DFT (PBEsol) predicts that AlIn₄N₂Sb₃ (space group R3m) has a lowest zone-centre optic mode frequency (negative when imaginary) of 20.77 1/cm.